| Formula | Symmetry | System | Functional | Result | lab value |
|---|---|---|---|---|---|
| ScCrO4 | I41/amd | - | r2SCAN | lattice parameter a 6.768 angstrom; unit-cell parameter c 6.069 angstrom | - |
| Cu₆Ca₃As₃Sb₂P | P31m, no. 157 | - | vdW-DF3-opt1 | N(E) within ~0.4 eV of EF 0.576 states/eV per atom | - |
| Ge4SiC | I-4m2 | neutral Si-on-Ge antisite (next to 2 Ge and 2 Si), 30-atom cell | AM05 | N(E) within ~0.4 eV of EF 0.101 states/eV per atom | - |
| Sc2TiB6 | P6/mmm | (10-10) surface, 4.6 Å film | HSE06 | computed electronic band gap 0.00 eV | - |
| FeMnSi | P6̄2m, no. 189 | (101̄0)-oriented surface, 10.9 Å film | r2SCAN | N(E) within ~0.2 eV of EF 0.542 states/eV per atom; spin polarization P close to the Fermi level -40.56 %; maximum local spin moment 3.694 Bohr magnetons | - |
| InAl3N2P2 | P3m1 | - | PET-MAD-S 1.6 (machine-learned potential) | lowest ω_opt(Γ) (< 0 if imaginary) 65.64 cm⁻¹ | - |
| Bi₂Si₃O₉ | P6₃/m, no. 176 | iridium-on-silicon substitution (Ir_Si), 1 in 6 | TASK | total magnetic moment per cell 0.996 Bohr magnetons; maximum local spin moment 0.626 Bohr magnetons | - |
| lutetium oxyselenide | P6₃/mmc, no. 194 | neutral vacancy on the oxygen sublattice (V_O), 30-atom cell | HSE06 | computed max. energy gap near EF 1.815 eV; computed energy of the lowest unoccupied state relative to the highest occupied state 1.815 eV | - |
| zinc-blende silicon carbide | - | - | r2SCANh | computed max. energy gap near EF 2.285 eV; computed energy of the lowest unoccupied state relative to the highest occupied state 2.285 eV | band gap = 2.36 eV (3C, 300 K) |
| CoNiCu2 | R-3m | (11-20) surface, 3.7 Å film | PBEsol | γ_surf 2.36 J m-2 | - |
| ZnBeTe₂ | Pna2₁, no. 33 | (010)-oriented surface, 16.5 Å film | HSE12 | computed minimum direct band gap 3.353 eV | - |
| GaCd₂AgSe₄ | Pm, no. 6 | aluminum-on-gallium substitution (Al_Ga), 1 in 4 | r2SCAN | lattice parameter a 6.985 angstrom; lattice parameter b 4.176 angstrom; unit-cell parameter c 7.464 angstrom; average distance from the impurity site to the 4 nearest atoms 2.452 angstrom; atomic volume change ΔΩ/Ω0 -0.071 % | - |